Computed values

We ran r²SCAN on orthorhombic Ba7 Na3 Pd2 [Cmmm, orthorhombic] and found that its electric field gradient (EFG) V_zz at palladium nuclei is 0.67 ×10²¹ V/m², its Pd quadrupolar asymmetry parameter η_Q is 0.00, its absolute value of eQV_zz/h at the palladium nucleus is 10.6 MHz and its highest pure quadrupole resonance frequency of palladium is 3.19 MHz.
We ran r2SCAN+rVV10 on hexagonal Bi1 Fr2 Na1 [P63/mmc, hexagonal] and found that its electric field gradient (EFG) V_zz at bismuth nuclei is -2.76 ×10²¹ V/m², its Bi quadrupolar asymmetry parameter η_Q is 0.00, its absolute value of eQV_zz/h at the bismuth nucleus is 28.2 MHz and its highest pure quadrupole resonance frequency of bismuth is 4.70 MHz.